Computed values

NiCa in P6_3/mmc, no. 194 by r2SCAN+rVV10 -> total magnetic moment per atom 0.05 μ_B/atom